Calculated properties

According to hybrid DFT (HSE06), monoclinic Ca3Al2As4 (space group C2/c) has a p-type Fermi surface complexity factor calculated with the HSE06 hybrid functional of 1.2, a mh* in the lightest direction (HSE06) of 0.16 m0, a HSE06-calculated hole mass mh along the highest-mass direction of 0.72 m0, a minimum vertical separation between the two highest valence bands near the VBM (HSE06) of 0.40 eV, an assured hole complexity factor calculated with the HSE06 hybrid functional of 1.2 and an assured hole DOS mass mdh calculated with the HSE06 hybrid functional of 0.37 m0.

According to hybrid DFT (HSE06), tetragonal strontium trisulfide (space group P-421m) has a p-type Fermi surface complexity factor calculated with the HSE06 hybrid functional of 2.4, a mh* in the lightest direction (HSE06) of 2.19 m0, a HSE06-calculated hole mass mh along the highest-mass direction of 2.99 m0, a minimum vertical separation between the two highest valence bands near the VBM (HSE06) of 0.02 eV, an assured hole complexity factor calculated with the HSE06 hybrid functional of 2.4 and an assured hole DOS mass mdh calculated with the HSE06 hybrid functional of 3.82 m0.

At the hybrid DFT (HSE06) level, rhombohedral thallium indium disulfide (space group R-3m) shows a p-type Fermi surface complexity factor calculated with the HSE06 hybrid functional of 4.2, a mh* in the lightest direction (HSE06) of 0.14 m0, a HSE06-calculated hole mass mh along the highest-mass direction of 1.91 m0, a minimum vertical separation between the two highest valence bands near the VBM (HSE06) of 1.03 eV, an assured hole complexity factor calculated with the HSE06 hybrid functional of 4.2 and an assured hole DOS mass mdh calculated with the HSE06 hybrid functional of 0.94 m0.

At the hybrid DFT (HSE06) level, SrZnO2 (space group Pnma) shows a p-type Fermi surface complexity factor calculated with the HSE06 hybrid functional of 3.7, a mh* in the lightest direction (HSE06) of 0.78 m0, a HSE06-calculated hole mass mh along the highest-mass direction of 33 m0, a minimum vertical separation between the two highest valence bands near the VBM (HSE06) of 0.00 eV, an assured hole complexity factor calculated with the HSE06 hybrid functional of 3.4 and an assured hole DOS mass mdh calculated with the HSE06 hybrid functional of 4.22 m0.

According to hybrid DFT (HSE06), tetragonal TlIn3Se4 (space group I422) has a p-type Fermi surface complexity factor calculated with the HSE06 hybrid functional of 1.4, a mh* in the lightest direction (HSE06) of 0.33 m0, a HSE06-calculated hole mass mh along the highest-mass direction of 1.84 m0, a minimum vertical separation between the two highest valence bands near the VBM (HSE06) of 1.27 eV, an assured hole complexity factor calculated with the HSE06 hybrid functional of 1.4 and an assured hole DOS mass mdh calculated with the HSE06 hybrid functional of 0.56 m0.

According to hybrid DFT (HSE06), chalcopyrite cadmium tin phosphide (space group I-42d) has a p-type Fermi surface complexity factor calculated with the HSE06 hybrid functional of 1.0, a mh* in the lightest direction (HSE06) of 0.34 m0, a HSE06-calculated hole mass mh along the highest-mass direction of 0.51 m0, a minimum vertical separation between the two highest valence bands near the VBM (HSE06) of 0.06 eV, an assured hole complexity factor calculated with the HSE06 hybrid functional of 1.0 and an assured hole DOS mass mdh calculated with the HSE06 hybrid functional of 0.43 m0.

According to hybrid DFT (HSE06), monoclinic TlIn5S6 (space group P21/m) has a p-type Fermi surface complexity factor calculated with the HSE06 hybrid functional of 1.6, a mh* in the lightest direction (HSE06) of 0.34 m0, a HSE06-calculated hole mass mh along the highest-mass direction of 2.33 m0, a minimum vertical separation between the two highest valence bands near the VBM (HSE06) of 0.26 eV, an assured hole complexity factor calculated with the HSE06 hybrid functional of 1.6 and an assured hole DOS mass mdh calculated with the HSE06 hybrid functional of 0.70 m0.